First-principles data

* monoclinic ordered InAl₀.₅Ga₀.₅O₃ [Cm, No. 8]: PBE enthalpy of formation -1.96 eV per atom
* cubic GeTe: PBE (remark: doubtful: it includes the strain energy of another functional's geometry) enthalpy of formation -0.04 eV per atom [experiment: GeTe (R3m): formation enthalpy -7.8 kcal/mol (298 K)]